{"compound": "hexagonal La2O3", "space_group": "P-3m1", "system": "Ge on La's site, net spin 0 μB at charge +1 and 1 μB at charge 0", "method": "r2SCAN", "remark": "one charge is never the lowest (negative U); such values missed their lab check", "relaxation energy (charge +1, from the geometry of charge 0) [eV]": 1.85, "Huang Rhys factor (charge +1, from the geometry of charge 0)": 55, "effective phonon energy (charge +1, along the +1/0 configuration coordinate) [meV]": 31, "effective phonon energy (charge 0, along the +1/0 configuration coordinate) [meV]": 30}
{"compound": "GaN", "system": "Be_Ga-Ca_Ga associate, spin state with total moment 1 μB for defect charge +1 and 0 μB for defect charge 0", "method": "HISS", "remark": "such values missed their lab check", "relaxation energy (charge +1, from the geometry of charge 0) [eV]": 1.13, "Huang Rhys factor (charge +1, from the geometry of charge 0)": 21, "effective phonon energy (charge +1, along the +1/0 configuration coordinate) [meV]": 50, "relaxation energy (charge 0, from the geometry of charge +1) [eV]": 1.21, "Huang Rhys factor (charge 0, from the geometry of charge +1)": 24, "effective phonon energy (charge 0, along the +1/0 configuration coordinate) [meV]": 47}
{"compound": "C", "space_group": "Fd-3m", "system": "Al on C's site, net spin 1 μB at charge 0 and 0 μB at charge -1", "method": "r2SCAN", "remark": "from an extrapolated curve; such values missed their lab check", "relaxation energy (charge 0, from the geometry of charge -1) [eV]": 0.07, "Huang Rhys factor (charge 0, from the geometry of charge -1)": 0.67}
{"compound": "HfO2", "space_group": "Pca2_1", "system": "O_i, total magnetic moment 0 μB for q = +2 and 1 μB for q = +1, metastable configuration at q = +2", "method": "r2SCAN", "remark": "one charge is never the lowest (negative U); one charge would lose its carrier to a band; such values missed their lab check", "relaxation energy (charge +1, from the geometry of charge +2) [eV]": 3.57}
{"compound": "MgO", "system": "Tc_Mg, spin state with total moment 2 μB for defect charge +3 and 3 μB for defect charge +2", "method": "HISS", "remark": "such values missed their lab check", "relaxation energy (charge +3, from the geometry of charge +2) [eV]": 1.19, "Huang Rhys factor (charge +3, from the geometry of charge +2)": 14, "effective phonon energy (charge +3, along the +3/+2 configuration coordinate) [meV]": 79, "relaxation energy (charge +2, from the geometry of charge +3) [eV]": 1.24, "Huang Rhys factor (charge +2, from the geometry of charge +3)": 15, "effective phonon energy (charge +2, along the +3/+2 configuration coordinate) [meV]": 77}
{"compound": "rutile GeO2", "space_group": "P4_2/mnm", "system": "V_O, spin state with total moment 1 μB for defect charge +1 and 0 μB for defect charge 0", "method": "HSE06", "remark": "one charge is never the lowest (negative U); such values missed their lab check", "relaxation energy (charge +1, from the geometry of charge 0) [eV]": 1.42, "Huang Rhys factor (charge +1, from the geometry of charge 0)": 36, "effective phonon energy (charge +1, along the +1/0 configuration coordinate) [meV]": 34, "relaxation energy (charge 0, from the geometry of charge +1) [eV]": 1.18, "Huang Rhys factor (charge 0, from the geometry of charge +1)": 27, "effective phonon energy (charge 0, along the +1/0 configuration coordinate) [meV]": 36}
{"compound": "AsGa", "system": "C_As-V_Ga associate, spin state with total moment 2 μB for defect charge -2 and 1 μB for defect charge -3", "method": "DD-r2SCAN", "remark": "the pair isn't bound at some charges; such values missed their lab check", "relaxation energy (charge -2, from the geometry of charge -3) [eV]": 0.12, "Huang Rhys factor (charge -2, from the geometry of charge -3)": 10, "effective phonon energy (charge -2, along the -2/-3 configuration coordinate) [meV]": 11, "relaxation energy (charge -3, from the geometry of charge -2) [eV]": 0.21, "Huang Rhys factor (charge -3, from the geometry of charge -2)": 14, "effective phonon energy (charge -3, along the -2/-3 configuration coordinate) [meV]": 14}
{"compound": "cubic In2O3", "system": "Mn_In, In site, CN = 6 (O), d_avg = 2.19 Å, M = 3 μB (q = +1), 4 μB (q = 0), metastable at q = +1", "method": "r2SCAN", "remark": "from an extrapolated curve; such values missed their lab check", "relaxation energy (charge 0, from the geometry of charge +1) [eV]": 1.16, "Huang Rhys factor (charge 0, from the geometry of charge +1)": 29}
{"compound": "cubic BN", "system": "B_i, spin state with total moment 0 μB for defect charge +3 and 1 μB for defect charge +2", "method": "HSE06", "remark": "one charge is never the lowest (negative U); such values missed their lab check", "relaxation energy (charge +3, from the geometry of charge +2) [eV]": 2.19}
{"compound": "β-N4Si3", "system": "Hf_Si-V_N associate, 3-coordinate N site, mean N–Si bond length 1.73 Å, spin-only moments 1 μB (charge +2) and 0 μB (charge +1)", "method": "HSE06", "remark": "one charge is never the lowest (negative U); such values missed their lab check", "relaxation energy (charge +1, from the geometry of charge +2) [eV]": 1.73}
{"compound": "wurtzite AlN", "space_group": "P63mc", "system": "Mg on Al's site next to interstitial H, net spin 0 μB at charge 0 and 1 μB at charge -1, in a metastable form at charge -1", "method": "r2SCAN", "remark": "one charge is never the lowest (negative U); from an extrapolated curve; such values missed their lab check", "relaxation energy (charge -1, from the geometry of charge 0) [eV]": 2.17}
{"compound": "4H-SiC", "space_group": "P63mc", "system": "P on Si's site next to a vacancy of C, on the hexagonal site of Si and the quasi-cubic site of C, net spin 0 μB at charge +3 and 1 μB at charge +2, in a metastable form at charge +2", "method": "r2SCAN", "remark": "the pair isn't bound at some charges; such values missed their lab check", "relaxation energy (charge +3, from the geometry of charge +2) [eV]": 0.42, "Huang Rhys factor (charge +3, from the geometry of charge +2)": 11, "effective phonon energy (charge +3, along the +3/+2 configuration coordinate) [meV]": 33, "relaxation energy (charge +2, from the geometry of charge +3) [eV]": 0.46, "Huang Rhys factor (charge +2, from the geometry of charge +3)": 11, "effective phonon energy (charge +2, along the +3/+2 configuration coordinate) [meV]": 36}
{"compound": "HfZrO4", "space_group": "Pc", "system": "Sc on Hf's site next to a vacancy of O, on the O site with 2 Hf + 1 Zr neighbours at a mean 2.11 Å, net spin 1 μB at charge +2 and 0 μB at charge +1", "method": "HISS", "remark": "such values missed their lab check", "relaxation energy (charge +2, from the geometry of charge +1) [eV]": 1.39, "Huang Rhys factor (charge +2, from the geometry of charge +1)": 36, "effective phonon energy (charge +2, along the +2/+1 configuration coordinate) [meV]": 34, "relaxation energy (charge +1, from the geometry of charge +2) [eV]": 1.48, "Huang Rhys factor (charge +1, from the geometry of charge +2)": 36, "effective phonon energy (charge +1, along the +2/+1 configuration coordinate) [meV]": 37}
{"compound": "θ-Al2O3", "space_group": "C2/m", "system": "vacancy of Al, on the Al site with 4 O neighbours at a mean 1.77 Å, net spin 1 μB at charge -2 and 0 μB at charge -3", "method": "DD-r2SCAN", "remark": "an unsure charge correction; such values missed their lab check", "relaxation energy (charge -2, from the geometry of charge -3) [eV]": 1.59, "Huang Rhys factor (charge -2, from the geometry of charge -3)": 23, "effective phonon energy (charge -2, along the -2/-3 configuration coordinate) [meV]": 63, "relaxation energy (charge -3, from the geometry of charge -2) [eV]": 1.60, "Huang Rhys factor (charge -3, from the geometry of charge -2)": 22, "effective phonon energy (charge -3, along the -2/-3 configuration coordinate) [meV]": 68}
{"compound": "monoclinic ZrO2", "space_group": "P21/c", "system": "Ir on Zr's site, net spin 4 μB at charge +3 and 3 μB at charge +2", "method": "DD-r2SCAN", "remark": "the spin is unsure; from an extrapolated curve; such values missed their lab check", "relaxation energy (charge +3, from the geometry of charge +2) [eV]": 1.14, "Huang Rhys factor (charge +3, from the geometry of charge +2)": 29}
{"compound": "zinc-blende ZnS", "space_group": "F-43m", "system": "Co on Zn's site, net spin 3 μB at charge 0 and 2 μB at charge -1", "method": "DD-r2SCAN", "remark": "such values missed their lab check", "relaxation energy (charge 0, from the geometry of charge -1) [eV]": 0.28, "Huang Rhys factor (charge 0, from the geometry of charge -1)": 12, "effective phonon energy (charge 0, along the 0/-1 configuration coordinate) [meV]": 20, "relaxation energy (charge -1, from the geometry of charge 0) [eV]": 0.27, "Huang Rhys factor (charge -1, from the geometry of charge 0)": 11, "effective phonon energy (charge -1, along the 0/-1 configuration coordinate) [meV]": 19}
{"compound": "Si", "system": "Pd_Si", "method": "r2SCAN with HSE06 band edges", "remark": "unreliable, as a larger cell changes the relaxation energy greatly", "relaxation energy (electron capture at charge +1) [eV]": 0.19, "mean phonon energy (electron capture at charge +1) [meV]": 33}
{"compound": "monoclinic Ga2O3", "system": "P_O, O site, CN = 3 (Ga), d_avg = 1.91 Å, M = 0 μB (q = +3), 1 μB (q = +2), metastable at q = +3", "method": "HISS", "remark": "it has rearranged away from the named sites; one charge is never the lowest (negative U); such values missed their lab check", "relaxation energy (charge +3, from the geometry of charge +2) [eV]": 2.71}
{"compound": "zinc-blende GeSi", "space_group": "F-43m", "system": "P_Ge-V_Ge associate, chemically ordered alloy, total spin moment of 1 μ_B in the 0 charge state and 0 μ_B in the -1 charge state", "method": "HSE06", "remark": "the same atoms are lower as another defect; it has rearranged away from the named sites; such values missed their lab check", "relaxation energy (charge 0, from the geometry of charge -1) [eV]": 0.28, "relaxation energy (charge -1, from the geometry of charge 0) [eV]": 0.22}
{"compound": "GaInO4Zn", "space_group": "P2/m", "system": "N_O-Sn_Ga associate, cation-ordered structure, O site coordinated by 2 Ga + 2 Zn (mean distance 2.03 Å), total magnetic moment 1 μB for q = +3 and 0 μB for q = +2", "method": "r2SCAN", "remark": "one charge is never the lowest (negative U); the pair isn't bound at some charges; one charge would lose its carrier to a band; from an extrapolated curve; such values missed their lab check", "relaxation energy (charge +3, from the geometry of charge +2) [eV]": 0.88, "Huang Rhys factor (charge +3, from the geometry of charge +2)": 26}
{"compound": "rhombohedral LaAlO3", "space_group": "R-3c", "system": "N on O's site, net spin 1 μB at charge +2 and 2 μB at charge +1, in a metastable form at charge +1", "method": "HISS", "remark": "one charge is never the lowest (negative U); from an extrapolated curve; such values missed their lab check", "relaxation energy (charge +1, from the geometry of charge +2) [eV]": 1.56, "Huang Rhys factor (charge +1, from the geometry of charge +2)": 56}
{"compound": "alpha-quartz O2Si", "system": "Hf_Si-F_i associate, total magnetic moment 0 μB for q = +1 and 1 μB for q = 0, metastable configuration at q = +1", "method": "HSE06", "remark": "the same atoms are lower as another defect; from an extrapolated curve; such values missed their lab check", "relaxation energy (charge +1, from the geometry of charge 0) [eV]": 1.78}
{"compound": "Ge", "system": "C_Ge-N_Ge associate, total magnetic moment 0 μB for q = -1 and 1 μB for q = -2, metastable configuration at q = -1", "method": "r2SCAN", "remark": "it has rearranged away from the named sites; one charge is never the lowest (negative U); depends on the cell's size; such values missed their lab check", "relaxation energy (charge -1, from the geometry of charge -2) [eV]": 0.02, "Huang Rhys factor (charge -1, from the geometry of charge -2)": 2.6, "effective phonon energy (charge -1, along the -1/-2 configuration coordinate) [meV]": 10, "relaxation energy (charge -2, from the geometry of charge -1) [eV]": 0.03, "Huang Rhys factor (charge -2, from the geometry of charge -1)": 3.1, "effective phonon energy (charge -2, along the -1/-2 configuration coordinate) [meV]": 10}
{"compound": "tetragonal O3SrTi", "space_group": "I4/mcm", "system": "Au_Ti, spin state with total moment 0 μB for defect charge -1 and 1 μB for defect charge -2", "method": "r2SCAN", "remark": "one charge is never the lowest (negative U); depends on the cell's size; may include a distortion of the host itself; from an extrapolated curve; such values missed their lab check", "relaxation energy (charge -2, from the geometry of charge -1) [eV]": 0.99, "Huang Rhys factor (charge -2, from the geometry of charge -1)": 28}
{"compound": "OZn", "system": "Cu_Zn-V_Zn associate, spin state with total moment 4 μB for defect charge +1 and 3 μB for defect charge 0", "method": "DD-r2SCAN", "remark": "the spin is unsure; a lower electronic state was found; such values missed their lab check", "relaxation energy (charge +1, from the geometry of charge 0) [eV]": 0.74, "Huang Rhys factor (charge +1, from the geometry of charge 0)": 24, "effective phonon energy (charge +1, along the +1/0 configuration coordinate) [meV]": 25, "relaxation energy (charge 0, from the geometry of charge +1) [eV]": 0.96, "Huang Rhys factor (charge 0, from the geometry of charge +1)": 28, "effective phonon energy (charge 0, along the +1/0 configuration coordinate) [meV]": 30}
{"compound": "cubic O3Y2", "system": "O_i, total magnetic moment 0 μB for q = 0 and 1 μB for q = -1, metastable configuration at q = 0", "method": "HISS", "remark": "a lower electronic state was found; one charge is never the lowest (negative U); from an extrapolated curve; such values missed their lab check", "relaxation energy (charge -1, from the geometry of charge 0) [eV]": 5.08}
{"compound": "anatase TiO2", "space_group": "I41/amd", "system": "Mn on Ti's site, net spin 3 μB at charge 0 and 4 μB at charge -1", "method": "HSE06", "remark": "such values missed their lab check", "relaxation energy (charge 0, from the geometry of charge -1) [eV]": 1.11, "Huang Rhys factor (charge 0, from the geometry of charge -1)": 19, "effective phonon energy (charge 0, along the 0/-1 configuration coordinate) [meV]": 53, "relaxation energy (charge -1, from the geometry of charge 0) [eV]": 1.13, "Huang Rhys factor (charge -1, from the geometry of charge 0)": 19, "effective phonon energy (charge -1, along the 0/-1 configuration coordinate) [meV]": 52}
{"compound": "GaP", "system": "As_Ga, spin state with total moment 0 μB for defect charge 0 and 1 μB for defect charge -1", "method": "HSE06", "remark": "such values missed their lab check", "relaxation energy (charge 0, from the geometry of charge -1) [eV]": 0.64, "Huang Rhys factor (charge 0, from the geometry of charge -1)": 37, "effective phonon energy (charge 0, along the 0/-1 configuration coordinate) [meV]": 17, "effective phonon energy (charge -1, along the 0/-1 configuration coordinate) [meV]": 8}